Within r2SCAN, NaSi6 (Cmcm) is found to have an interband contribution to ε_2 at 0.5 eV of 28, an interband contribution to ε_2 at 0.75 eV of 21, an interband contribution to ε_2 at 1 eV of 11, an interband contribution to ε_2 at 1.25 eV of 6.6, an interband contribution to ε_2 at 1.5 eV of 4.2 and an interband contribution to ε_2 at 2 eV of 3.9.
Within r2SCAN, Sr3CaRh (Ima2) is found to have an interband contribution to ε_2 at 3 eV of 4.9 and an interband contribution to ε_2 at 5 eV of 1.7.